{"compound": "amorphous InGaZnO4 of low density (5.53 g/cm³)", "system": "12 O atoms (those within 4 Å of the defect) at interstitial H (charge -1; as H on metal; nearest metals Zn at 1.7 Å, Zn at 1.9 Å, Zn at 2.1 Å, Ga at 2.7 Å and Zn at 2.7 Å)", "method": "r²SCAN", "remark": "not checked against measurements; a learned potential made the glass; usually not the lowest form at this charge; without the cell's charged background, about 0.2 eV higher per unit of positive charge", "average O 1s XPS binding-energy shift (initial-state approximation, referenced to the same atoms without the defect) [eV]": -0.23}